With hybrid DFT (HSE06), we obtain for Ca2FeRhO6 (P21/c, no. 14) a calculated minimum direct band gap of 1.18 eV.